## Ru2FePb (Fm-3m)
SevenNet-l3i5 (machine-learned potential) results
remark: without LO-TO splitting
highest phonon wavenumber at q = 0 (without LO–TO splitting): 170 cm^-1

## bcc Fe (Im-3m)
GGA-PBE results
θD from the mean sound velocity: 465.9 K
expt.: Debye temperature = 453 K (calorimetric, fit to whole heat capacity curve)

## Gd₂CuO₄ (gadolinium cuprate) (I4/mmm, No. 139)
WC results
largest single-site spin moment (m_max): 6.896 Bohr magnetons

## TaNb₆N₇ (P6̄m2, No. 187), (0001) in-plane biaxial strain of +2.4%, no out-of-plane cell relaxation
GGA-PBE results
calculated band gap: 0.0 eV

## YCrO3 (Pnma), -2% biaxial strain in the (100) plane
r2SCAN meta-GGA results
remark: not the ground state
average volume per atom: 11 Å^3/atom

## In₃P₂As (Cm, No. 8), (001)-plane biaxial strain: -2%
GFN1-xTB (tight binding) results
ΔE vs. the undeformed cell: 6.683 meV atom⁻¹
mean biaxial stress (tension positive): -1.973 GPa

## FeNbO2Se2 (Cmmm)
GGA-PBEsol results
remark: not the ground state
formation enthalpy: -1.2 eV/atom

## Hf₂SnGeO₈ (Immm, No. 71)
SevenNet-l3i5+D3(BJ) (machine-learned potential) results
Voigt–Reuss–Hill shear modulus: 95.53 GPa
Young's modulus (Voigt–Reuss–Hill average): 248.2 GPa
ν (Hill average): 0.299
polycrystalline longitudinal sound velocity: 6.479 km/s
shear sound speed (polycrystalline): 3.467 km/s
θD from the mean sound velocity: 506.7 K

## half-Heusler ZrPtSn
GW (G0W0@PBE) results
calculated minimum direct band gap: 2.182 eV

## Ba₄Ti₃O₁₀ (Cmce, No. 64), uniaxial strain ∥ [010]: -2.4%
GGA-PBEsol results
lattice parameter a: 5.648 Å
unit-cell edge length b: 5.500 Å
c-axis length: 29.30 Å
ρ: 6.223 g/cc
average distance from each atom to its closest neighbor: 2.146 Å
minimum first-shell distance around Ba: 2.731 Å

## V₃Ge (P6₃/mmc, No. 194)
r2SCAN meta-GGA results
electronic DOS in a window of about ±0.2 eV centered on the Fermi energy: 0.822 states/eV per atom
near-EF spin polarization: -27.09 %
largest single-site spin moment (m_max): 0.321 Bohr magnetons

## Si₃CGe₂ (P3m1, No. 156), (0001)-plane biaxial strain: +1%
GGA-PBEsol results
remark: doubtful
electronic DOS in a window of about ±0.2 eV centered on the Fermi energy: 0.130 states/eV per atom

## rock-salt silver chloride (Fm3̄m, No. 225), P = 4 GPa
GGA-PBEsol results
directional harmonic mean hole mass ⟨1/mh*⟩⁻¹: 0.580 m_0

## InGa₃AlAs₅ (Imm2, No. 44), constrained to the InGa₃AlSb₅ lattice
GGA-PBE results
average distance from each atom to its closest neighbor: 2.714 Å
mean bond length between the As site and its 4 nearest neighbours: 2.731 Å

## YLuO3 (P3m1), +3.6% biaxial strain in the (0001) plane, other dimensions held
GGA-PBE results
average distance from each atom to its closest neighbor: 2.297 Å
minimum first-shell distance around O: 2.209 Å
maximum first-shell bond length around oxygen: 2.656 Å

## VZrS₂Te₂ (P6̄m2, No. 187)
DFT-LDA results
remark: doubtful
formation enthalpy: -0.8 eV/atom